Relaxed structures from a DFT study of B on Si's site next to a vacancy of Si in SiC (P63mc)

They can include metastable forms and reference structures, such as a clean host or a free molecule. Learned potentials proposed many of the starting structures, and made any amorphous part.

A periodic cell (BC200Si198, charge -1), relaxed in r2SCAN:
399
Lattice="15.3893 0 0 -7.6947 13.3275 0 0 0 20.1545" pbc="T T T"
Si -0.001 0 0.001
Si 3.078 0.001 0.002
Si 6.156 0.002 0.003
Si 9.233 0.002 0.002
Si 12.31 0.004 0.006
Si 1.539 2.667 0.001
Si 4.618 2.666 0.003
Si 7.694 2.667 0.002
Si 10.771 2.667 0.002
Si 13.847 2.666 0.003
Si -0.001 5.332 0
Si 3.078 5.332 0.001
Si 6.156 5.332 0.003
Si 9.232 5.331 0.002
Si 12.31 5.331 0
Si -1.539 7.997 -0.001
Si 1.539 7.998 0.001
Si 4.617 7.998 0.002
Si 7.695 7.996 0.004
Si 10.77 7.996 0.001
Si -6.157 10.662 0.002
Si -3.079 10.662 0.002
Si 0 10.664 0.001
Si 3.077 10.664 0.002
Si 6.155 10.664 0.003
C -0.001 0 1.889
C 3.077 0.001 1.89
C 6.155 0.003 1.892
C 9.233 0.002 1.889
C 12.309 0.007 1.897
C 1.54 2.667 1.888
C 4.618 2.666 1.892
C 7.693 2.668 1.888
C 10.769 2.669 1.888
C 13.846 2.666 1.893
C -3.08 5.332 1.886
C 0 5.333 1.887
C 3.078 5.332 1.89
C 6.156 5.332 1.89
C 9.231 5.331 1.888
C -1.538 7.998 1.885
C 1.539 7.998 1.889
C 4.616 7.998 1.89
C 7.695 7.996 1.893
C 10.768 7.996 1.889
C -6.157 10.662 1.891
C -3.079 10.662 1.89
C 0 10.664 1.889
C 3.077 10.665 1.891
C 6.155 10.665 1.892
Si 0 1.778 2.518
Si 3.079 1.778 2.523
Si 6.16 1.781 2.531
Si 9.23 1.781 2.526
Si 12.301 1.787 2.537
Si -1.54 4.445 2.518
Si 1.539 4.444 2.521
Si 4.618 4.443 2.523
Si 7.695 4.442 2.529
Si 10.767 4.444 2.525
Si -3.079 7.111 2.514
Si 0 7.109 2.52
Si 3.078 7.109 2.522
Si 6.156 7.108 2.524
Si 9.232 7.102 2.532
Si -4.618 9.772 2.523
Si -1.539 9.774 2.521
Si 1.539 9.776 2.522
Si 4.616 9.776 2.523
Si 7.693 9.773 2.525
Si -6.157 12.44 2.523
Si -3.077 12.44 2.524
Si 0 12.442 2.523
Si 3.076 12.444 2.526
Si 6.152 12.444 2.527
C 0.003 1.777 4.409
C 3.08 1.778 4.417
C 6.163 1.782 4.426
C 9.227 1.78 4.411
C 12.293 1.796 4.441
C -1.537 4.447 4.408
C 1.54 4.444 4.416
C 4.617 4.443 4.416
C 7.693 4.442 4.417
C 10.768 4.45 4.411
C -3.078 7.116 4.401
C 0.001 7.109 4.415
C 3.078 7.11 4.416
C 6.154 7.109 4.417
C 9.231 7.096 4.429
C -4.618 9.77 4.418
C -1.538 9.774 4.415
C 1.539 9.776 4.416
C 4.615 9.776 4.417
C 7.692 9.773 4.419
C -6.157 12.439 4.417
C -3.077 12.439 4.418
C 0 12.441 4.416
C 3.077 12.445 4.419
C 6.15 12.447 4.422
Si -0.002 0.003 5.043
Si 3.079 0 5.041
Si 6.159 0.006 5.044
Si 9.232 0.01 5.045
Si 1.541 2.666 5.042
Si 4.624 2.666 5.044
Si 13.84 2.678 5.035
Si 0 5.332 5.041
Si 3.08 5.331 5.041
Si 6.159 5.329 5.044
Si 12.307 5.325 5.024
Si -1.541 7.995 5.038
Si 1.539 7.999 5.04
Si 4.618 7.998 5.041
Si 7.696 7.991 5.046
Si 10.769 7.986 5.044
Si -3.079 10.66 5.041
Si -0.001 10.665 5.039
Si 3.077 10.668 5.041
Si 6.154 10.667 5.043
Si 9.233 10.66 5.041
Si 12.303 0.017 5.051
Si 7.709 2.677 5.081
Si 10.746 2.7 5.086
Si 9.23 5.309 5.086
C 6.163 0.009 6.93
C 12.293 0.028 6.937
C -1.364 2.584 6.872
C 1.563 2.668 6.93
C 4.634 2.668 6.93
C 10.449 2.664 6.931
C 0.012 5.335 6.93
C 3.083 5.334 6.929
C 6.152 5.333 6.928
C -3.075 5.492 6.857
C -1.533 7.999 6.927
C 1.543 8 6.929
C 4.617 7.998 6.929
C 7.696 7.981 6.932
C 10.763 7.975 6.93
C -3.078 10.656 6.929
C -0.001 10.663 6.927
C 3.078 10.666 6.93
C 6.151 10.666 6.931
C 9.235 10.656 6.929
C -7.691 13.321 6.931
C -4.614 13.326 6.93
C 1.532 13.323 6.929
C 7.758 2.712 6.962
C 9.218 5.217 6.969
Si 1.542 0.89 7.559
Si 4.624 0.892 7.557
Si 7.711 0.927 7.556
Si 10.746 0.938 7.577
Si 13.838 0.887 7.572
Si 0.021 3.569 7.57
Si 3.098 3.556 7.559
Si 6.194 3.556 7.557
B 9.21 3.56 7.56
Si 10.736 6.147 7.564
Si -1.529 6.206 7.565
Si 1.546 6.223 7.559
Si 4.624 6.219 7.558
Si 7.715 6.179 7.557
Si -3.084 8.868 7.557
Si 0.003 8.887 7.559
Si 3.081 8.889 7.559
Si 6.159 8.88 7.559
Si 9.231 8.871 7.558
Si -4.616 11.547 7.557
Si 7.695 11.545 7.56
Si -1.537 11.556 7.557
Si 1.537 11.556 7.559
Si 4.609 11.566 7.561
C 9.219 3.553 9.339
C 1.541 0.887 9.455
C 4.618 0.888 9.454
C 7.694 0.887 9.453
C 10.767 0.881 9.46
C 13.853 0.879 9.459
C 0.011 3.556 9.458
C 3.083 3.555 9.456
C 6.154 3.557 9.453
C -1.533 6.219 9.454
C 1.542 6.22 9.456
C 4.617 6.221 9.455
C 7.691 6.218 9.453
C 10.769 6.213 9.452
C -3.079 8.88 9.453
C 0.001 8.885 9.455
C 3.079 8.886 9.455
C 6.156 8.885 9.455
C 9.233 8.881 9.454
C -4.617 11.548 9.454
C -1.54 11.549 9.454
C 1.537 11.549 9.455
C 7.696 11.547 9.456
C 4.616 11.552 9.456
C 12.312 3.541 9.631
Si 7.717 2.681 10.036
Si 10.729 2.675 10.016
Si 9.23 5.294 10.037
Si 3.081 -0.001 10.075
Si 6.161 0.003 10.071
Si 9.229 0.002 10.074
Si 12.305 0.004 10.078
Si -1.526 2.656 10.064
Si 1.546 2.665 10.077
Si 4.625 2.668 10.073
Si -3.081 5.338 10.059
Si 0.002 5.331 10.079
Si 3.082 5.331 10.076
Si 6.159 5.329 10.073
Si -1.538 7.995 10.074
Si 1.54 7.997 10.076
Si 4.618 7.996 10.076
Si 7.695 7.987 10.072
Si 10.77 7.985 10.069
Si -3.077 10.658 10.073
Si 0 10.662 10.075
Si 3.077 10.664 10.076
Si 6.155 10.661 10.075
Si 9.235 10.656 10.075
Si -7.692 13.323 10.076
C 7.697 2.667 11.949
C 10.761 2.666 11.949
C 9.232 5.323 11.948
C 6.156 -0.001 11.964
C 12.311 0 11.967
C -1.531 2.661 11.97
C 1.543 2.664 11.968
C 4.618 2.665 11.965
C -3.077 5.334 11.967
C 0.002 5.331 11.968
C 3.079 5.331 11.968
C 6.155 5.331 11.966
C -1.538 7.996 11.966
C 1.54 7.997 11.967
C 4.617 7.997 11.967
C 7.694 7.995 11.964
C 10.772 7.994 11.962
C -6.155 10.66 11.966
C -3.078 10.66 11.965
C 0 10.661 11.967
C 3.078 10.662 11.967
C 6.156 10.662 11.967
C -7.692 13.325 11.967
C -4.616 13.326 11.966
C 1.537 13.325 11.967
Si 0.004 1.774 12.598
Si 3.082 1.776 12.595
Si 6.162 1.78 12.585
Si 9.23 1.78 12.586
Si 12.304 1.783 12.58
Si -1.54 4.441 12.591
Si 1.54 4.441 12.596
Si 4.619 4.442 12.594
Si 7.698 4.439 12.585
Si 10.768 4.439 12.58
Si -3.079 7.108 12.594
Si 0 7.108 12.596
Si 3.079 7.108 12.596
Si 6.157 7.106 12.594
Si 9.233 7.098 12.583
Si -4.617 9.769 12.593
Si -1.539 9.772 12.595
Si 1.539 9.774 12.596
Si 4.617 9.774 12.596
Si 7.695 9.771 12.594
Si -6.154 12.437 12.595
Si -3.076 12.438 12.594
Si 0 12.44 12.594
Si 3.076 12.441 12.595
Si 6.155 12.44 12.595
C 0.002 1.775 14.495
C 3.079 1.776 14.493
C 6.157 1.777 14.487
C 9.232 1.777 14.488
C 12.309 1.779 14.485
C -1.539 4.442 14.49
C 1.539 4.442 14.493
C 4.617 4.442 14.492
C 7.694 4.442 14.487
C 10.772 4.442 14.485
C -3.078 7.109 14.492
C 0 7.108 14.493
C 3.078 7.108 14.493
C 6.155 7.108 14.492
C 9.233 7.105 14.486
C -4.617 9.772 14.491
C -1.539 9.773 14.492
C 1.539 9.774 14.493
C 4.617 9.774 14.493
C 7.694 9.773 14.492
C -6.155 12.438 14.493
C -3.078 12.438 14.492
C -0.001 12.438 14.492
C 3.077 12.439 14.492
C 6.156 12.439 14.493
Si 0 -0.001 15.116
Si 3.078 -0.001 15.115
Si 6.156 0.001 15.112
Si 9.233 0.002 15.113
Si 12.31 0.003 15.111
Si 1.54 2.665 15.116
Si 4.619 2.665 15.113
Si 7.695 2.666 15.111
Si 10.771 2.666 15.109
Si 13.849 2.665 15.111
Si -0.001 5.33 15.114
Si 3.079 5.33 15.115
Si 6.157 5.33 15.112
Si 9.233 5.329 15.109
Si 12.31 5.33 15.11
Si -1.54 7.996 15.114
Si 1.539 7.997 15.115
Si 4.617 7.996 15.115
Si 7.695 7.995 15.112
Si 10.771 7.995 15.112
Si -6.156 10.661 15.114
Si -3.078 10.661 15.114
Si -0.001 10.663 15.115
Si 3.078 10.663 15.115
Si 6.156 10.662 15.115
C 0 0 17.006
C 3.078 0 17.005
C 6.155 0.001 17.004
C 9.233 0.001 17.004
C 12.311 0.001 17.003
C -1.54 2.665 17.003
C 1.539 2.666 17.006
C 4.617 2.665 17.004
C 7.694 2.666 17.003
C 10.772 2.666 17.002
C -3.079 5.331 17.002
C 0 5.331 17.004
C 3.078 5.331 17.005
C 6.156 5.331 17.004
C 9.233 5.331 17.002
C -4.618 7.996 17.003
C -1.539 7.997 17.005
C 1.539 7.997 17.005
C 4.617 7.997 17.005
C 7.694 7.996 17.003
C -6.156 10.662 17.005
C -3.078 10.662 17.005
C 0 10.663 17.005
C 3.078 10.663 17.006
C 6.155 10.663 17.006
Si 1.539 0.888 17.636
Si 4.617 0.889 17.636
Si 7.694 0.89 17.635
Si 10.772 0.89 17.635
Si 13.849 0.889 17.636
Si -0.001 3.554 17.635
Si 3.079 3.554 17.636
Si 6.156 3.554 17.635
Si 9.233 3.554 17.634
Si 12.31 3.554 17.633
Si -1.54 6.219 17.634
Si 1.539 6.22 17.635
Si 4.617 6.22 17.636
Si 7.695 6.219 17.634
Si 10.771 6.219 17.633
Si -3.079 8.885 17.635
Si 0 8.886 17.635
Si 3.078 8.886 17.636
Si 6.156 8.885 17.636
Si 9.233 8.885 17.635
Si -4.617 11.55 17.636
Si -1.54 11.551 17.636
Si 1.538 11.552 17.636
Si 4.617 11.553 17.637
Si 7.694 11.55 17.636
C 1.538 0.889 19.532
C 4.616 0.889 19.532
C 7.694 0.89 19.531
C 10.772 0.89 19.531
C 13.849 0.889 19.532
C -0.002 3.554 19.532
C 3.078 3.555 19.531
C 6.155 3.555 19.531
C 9.233 3.555 19.529
C 12.31 3.554 19.529
C -1.54 6.22 19.529
C 1.539 6.22 19.531
C 4.617 6.221 19.531
C 7.694 6.221 19.53
C 10.771 6.22 19.529
C -3.079 8.885 19.531
C 0 8.886 19.53
C 3.078 8.887 19.532
C 6.156 8.886 19.533
C 9.232 8.886 19.531
C -4.618 11.551 19.532
C -1.54 11.552 19.532
C 1.538 11.552 19.531
C 4.616 11.554 19.534
C 7.694 11.551 19.532

A periodic cell (BC200Si198, charge -2, net moment 3 μB), relaxed in r2SCAN:
399
Lattice="15.3893 0 0 -7.6947 13.3275 0 0 0 20.1545" pbc="T T T"
Si 0 0.001 0.003
Si 3.078 0.002 0.004
Si 6.156 0 0.004
Si 9.235 0 0.004
Si 12.313 0.004 0.008
Si -1.538 2.667 0.006
Si 1.539 2.667 0.003
Si 4.616 2.666 0.004
Si 7.695 2.666 0.003
Si 10.776 2.666 0.007
Si -3.077 5.33 0.005
Si 0 5.33 0.005
Si 3.077 5.331 0.004
Si 6.155 5.331 0.003
Si 9.235 5.331 0.003
Si -4.617 7.996 0.002
Si -1.537 7.995 0.004
Si 1.538 7.996 0.006
Si 4.616 7.997 0.003
Si 7.695 7.997 0.002
Si -6.156 10.663 0.002
Si -3.077 10.662 0.003
Si 0.001 10.662 0.004
Si 3.078 10.663 0.005
Si 6.156 10.664 0.003
C 0.001 0 1.887
C 3.078 0.002 1.891
C 6.156 0 1.89
C 9.235 -0.001 1.889
C 12.313 0.006 1.896
C -1.535 2.667 1.889
C 1.541 2.667 1.886
C 4.616 2.665 1.891
C 7.694 2.666 1.888
C 10.776 2.665 1.893
C -3.077 5.331 1.888
C 0.001 5.33 1.889
C 3.077 5.331 1.89
C 6.156 5.331 1.89
C 9.234 5.331 1.888
C -4.618 7.997 1.886
C -1.535 7.995 1.89
C 1.538 7.995 1.893
C 4.617 7.997 1.89
C 7.695 7.997 1.89
C -6.155 10.663 1.889
C -3.077 10.661 1.89
C 0.001 10.662 1.891
C 3.078 10.664 1.892
C 6.156 10.664 1.89
Si 0.003 1.779 2.528
Si 3.073 1.781 2.532
Si 6.156 1.778 2.526
Si 9.235 1.778 2.526
Si 12.321 1.786 2.544
Si -1.537 4.442 2.535
Si 1.536 4.441 2.532
Si 4.616 4.443 2.525
Si 7.696 4.443 2.525
Si 10.774 4.443 2.529
Si -3.077 7.108 2.524
Si 0 7.1 2.536
Si 3.077 7.107 2.526
Si 6.156 7.108 2.524
Si 9.235 7.107 2.524
Si -4.616 9.772 2.524
Si -1.538 9.77 2.527
Si 1.54 9.772 2.527
Si 4.617 9.775 2.525
Si 7.695 9.775 2.524
Si -6.156 12.441 2.525
Si -3.078 12.439 2.525
Si 0.002 12.439 2.526
Si 3.081 12.444 2.529
Si 6.157 12.443 2.527
C 0.009 1.777 4.405
C 3.072 1.782 4.425
C 6.155 1.778 4.417
C 9.234 1.778 4.408
C 12.33 1.793 4.44
C -1.537 4.446 4.416
C 1.539 4.441 4.418
C 4.617 4.443 4.416
C 7.694 4.443 4.417
C 10.771 4.444 4.413
C -3.079 7.11 4.405
C 0.001 7.094 4.43
C 3.079 7.107 4.417
C 6.155 7.109 4.416
C 9.233 7.108 4.416
C -4.617 9.773 4.416
C -1.537 9.768 4.419
C 1.541 9.772 4.42
C 4.618 9.775 4.417
C 7.694 9.775 4.416
C -6.155 12.439 4.415
C -3.078 12.438 4.418
C 0.002 12.438 4.418
C 3.084 12.445 4.421
C 6.157 12.443 4.418
Si 0.002 0.011 5.047
Si 3.075 0.005 5.045
Si 6.157 0 5.042
Si 9.237 0.007 5.047
Si 4.611 2.665 5.046
Si 7.699 2.665 5.046
Si 3.072 5.327 5.045
Si 6.155 5.329 5.043
Si 9.238 5.328 5.047
Si -4.613 7.992 5.045
Si 1.535 7.989 5.048
Si 4.615 7.997 5.042
Si 7.696 7.997 5.042
Si -6.154 10.664 5.041
Si -3.077 10.659 5.042
Si 0 10.66 5.043
Si 3.079 10.667 5.044
Si 6.156 10.668 5.043
Si 12.319 0.018 5.054
Si -1.513 2.693 5.1
Si 1.522 2.674 5.082
Si 10.788 2.677 5.069
Si -0.002 5.304 5.091
Si 12.312 5.317 5.057
Si -1.539 7.982 5.051
C 3.071 0.008 6.93
C 6.155 -0.001 6.93
C 12.329 0.024 6.936
C 10.649 2.606 6.893
C -1.22 2.651 6.923
C 4.603 2.668 6.93
C 7.677 2.671 6.932
C 3.08 5.332 6.928
C 6.151 5.334 6.93
C 9.224 5.336 6.931
C -3.087 5.469 6.882
C -1.528 7.975 6.934
C 1.536 7.981 6.932
C 4.616 7.997 6.929
C 7.69 8 6.93
C 10.762 8.002 6.931
C -6.156 10.662 6.928
C -3.078 10.657 6.93
C 0 10.656 6.93
C 3.082 10.664 6.931
C 6.155 10.665 6.93
C -7.687 13.317 6.929
C 1.539 13.319 6.933
C 1.479 2.712 6.962
C 0.01 5.217 6.97
Si 1.519 0.927 7.553
Si 4.611 0.892 7.555
Si 7.699 0.893 7.556
Si 10.79 0.915 7.563
Si 13.876 0.946 7.565
B 0.017 3.551 7.552
Si 3.039 3.553 7.555
Si 6.143 3.554 7.557
Si 9.247 3.558 7.562
Si -1.522 6.137 7.562
Si 1.512 6.175 7.555
Si 4.609 6.217 7.557
Si 7.693 6.219 7.558
Si 10.777 6.201 7.561
Si -3.073 8.865 7.555
Si -0.002 8.87 7.556
Si 3.073 8.88 7.558
Si 6.152 8.889 7.558
Si 9.233 8.887 7.557
Si -1.539 11.547 7.556
Si 1.538 11.55 7.558
Si -4.619 11.555 7.556
Si 4.623 11.57 7.558
Si 7.697 11.557 7.557
C 0.01 3.554 9.337
C 1.538 0.888 9.452
C 4.615 0.889 9.453
C 7.693 0.889 9.455
C 10.769 0.884 9.458
C 13.854 0.884 9.455
C 3.079 3.556 9.453
C 6.15 3.555 9.455
C 9.223 3.557 9.457
C -1.537 6.216 9.455
C 1.54 6.218 9.453
C 4.615 6.221 9.455
C 7.691 6.221 9.456
C 10.764 6.224 9.456
C -3.078 8.882 9.454
C 0 8.883 9.454
C 3.077 8.885 9.455
C 6.154 8.887 9.455
C 9.231 8.887 9.455
C -1.54 11.549 9.454
C 1.537 11.548 9.455
C -4.617 11.55 9.453
C 4.617 11.553 9.455
C 7.695 11.55 9.455
C 12.305 3.554 9.603
Si -1.516 2.688 9.999
Si 1.51 2.683 10.032
Si -0.002 5.294 10.031
Si 12.311 5.325 10.05
Si -0.002 0.007 10.068
Si 3.071 0.005 10.069
Si 6.154 0.001 10.072
Si 9.236 0.001 10.072
Si 12.316 0.011 10.07
Si 4.608 2.669 10.07
Si 7.693 2.669 10.072
Si 10.775 2.67 10.051
Si 3.072 5.329 10.07
Si 6.153 5.331 10.073
Si 9.235 5.329 10.073
Si -1.539 7.982 10.067
Si 1.537 7.987 10.069
Si 4.615 7.996 10.073
Si 7.693 7.997 10.074
Si 10.771 7.993 10.072
Si -6.158 10.663 10.073
Si -3.079 10.658 10.071
Si 0 10.657 10.072
Si 3.078 10.663 10.072
Si 6.155 10.666 10.073
C -1.529 2.667 11.945
C 1.534 2.668 11.948
C 0 5.324 11.947
C 0.001 0 11.965
C 3.077 0 11.964
C 6.154 -0.001 11.966
C 12.311 0.001 11.965
C 4.614 2.665 11.965
C 7.69 2.665 11.968
C 10.762 2.662 11.969
C -3.081 5.34 11.968
C 3.077 5.331 11.965
C 6.154 5.331 11.967
C 9.231 5.332 11.968
C -4.619 7.999 11.967
C -1.54 7.996 11.964
C 1.538 7.995 11.964
C 4.616 7.997 11.967
C 7.693 7.997 11.967
C -6.156 10.663 11.967
C -3.079 10.661 11.965
C -0.001 10.661 11.966
C 3.077 10.663 11.966
C 6.155 10.663 11.967
C 1.536 13.326 11.967
Si -0.002 1.784 12.581
Si 3.069 1.781 12.582
Si 6.152 1.778 12.593
Si 9.232 1.777 12.594
Si 12.317 1.787 12.575
Si -1.54 4.439 12.575
Si 1.532 4.439 12.582
Si 4.613 4.442 12.592
Si 7.694 4.442 12.593
Si 10.776 4.441 12.586
Si -3.078 7.107 12.593
Si -0.002 7.098 12.581
Si 3.075 7.106 12.592
Si 6.154 7.108 12.594
Si 9.234 7.107 12.593
Si -4.618 9.773 12.593
Si -1.539 9.77 12.591
Si 1.538 9.771 12.592
Si 4.616 9.775 12.593
Si 7.694 9.775 12.594
Si -6.158 12.442 12.591
Si -3.08 12.44 12.591
Si -0.001 12.438 12.593
Si 3.079 12.443 12.592
Si 6.155 12.444 12.591
C 0.001 1.777 14.488
C 3.076 1.778 14.487
C 6.154 1.777 14.492
C 9.23 1.776 14.495
C 12.313 1.779 14.484
C -1.539 4.443 14.485
C 1.538 4.442 14.487
C 4.616 4.443 14.492
C 7.693 4.442 14.493
C 10.771 4.443 14.49
C -3.079 7.111 14.494
C -0.001 7.106 14.486
C 3.077 7.108 14.491
C 6.155 7.108 14.493
C 9.233 7.109 14.493
C -4.618 9.774 14.492
C -1.539 9.773 14.491
C 1.538 9.773 14.492
C 4.616 9.774 14.492
C 7.694 9.774 14.493
C -6.156 12.439 14.491
C -3.079 12.439 14.491
C -0.001 12.438 14.492
C 3.077 12.44 14.492
C 6.155 12.44 14.491
Si 0 0.003 15.111
Si 3.077 0.002 15.111
Si 6.155 0 15.113
Si 9.233 0 15.114
Si 12.312 0.004 15.109
Si -1.539 2.667 15.106
Si 1.537 2.666 15.109
Si 4.614 2.665 15.111
Si 7.693 2.665 15.114
Si 10.774 2.666 15.109
Si -3.077 5.33 15.108
Si -0.002 5.329 15.107
Si 3.075 5.33 15.111
Si 6.155 5.33 15.113
Si 9.234 5.33 15.112
Si -4.616 7.997 15.114
Si -1.539 7.995 15.111
Si 1.537 7.995 15.111
Si 4.615 7.997 15.114
Si 7.694 7.997 15.114
Si -6.156 10.663 15.113
Si -3.078 10.662 15.113
Si -0.001 10.662 15.113
Si 3.077 10.663 15.113
Si 6.155 10.664 15.113
C 0 0.001 17.003
C 3.078 0.001 17.003
C 6.155 0 17.005
C 9.233 0 17.006
C 12.311 0.001 17.003
C -1.539 2.666 17.001
C 1.539 2.666 17.002
C 4.616 2.666 17.003
C 7.694 2.666 17.006
C 10.773 2.665 17.003
C -3.078 5.331 17.002
C 0 5.331 17.001
C 3.077 5.331 17.003
C 6.155 5.331 17.005
C 9.233 5.331 17.004
C -4.617 7.997 17.005
C -1.538 7.997 17.004
C 1.538 7.996 17.003
C 4.616 7.997 17.005
C 7.694 7.997 17.005
C -6.156 10.663 17.004
C -3.078 10.662 17.005
C 0 10.662 17.005
C 3.078 10.663 17.005
C 6.155 10.663 17.005
Si 1.538 0.89 17.635
Si 4.616 0.889 17.636
Si 7.695 0.889 17.636
Si 10.773 0.89 17.636
Si 13.85 0.89 17.635
Si -0.001 3.554 17.634
Si 3.077 3.554 17.635
Si 6.155 3.554 17.636
Si 9.235 3.554 17.636
Si 12.312 3.554 17.634
Si -1.539 6.219 17.635
Si 1.538 6.219 17.635
Si 4.616 6.219 17.636
Si 7.695 6.219 17.636
Si 10.773 6.219 17.635
Si -3.077 8.884 17.636
Si 0 8.885 17.636
Si 3.077 8.885 17.636
Si 6.155 8.886 17.636
Si 9.233 8.886 17.636
Si -4.617 11.552 17.636
Si -1.539 11.551 17.636
Si 1.539 11.551 17.637
Si 4.616 11.553 17.636
Si 7.694 11.552 17.635
C 1.539 0.889 19.53
C 4.617 0.889 19.531
C 7.695 0.889 19.532
C 10.773 0.889 19.532
C 13.851 0.89 19.531
C 0 3.554 19.529
C 3.078 3.555 19.53
C 6.155 3.554 19.531
C 9.235 3.554 19.532
C 12.312 3.554 19.53
C -1.538 6.219 19.53
C 1.539 6.22 19.531
C 4.616 6.22 19.531
C 7.695 6.22 19.531
C 10.773 6.219 19.53
C -3.077 8.885 19.531
C 0.001 8.885 19.531
C 3.077 8.886 19.533
C 6.155 8.886 19.532
C 9.233 8.886 19.53
C -4.616 11.551 19.532
C -1.538 11.551 19.532
C 1.539 11.55 19.532
C 4.617 11.553 19.533
C 7.695 11.551 19.53
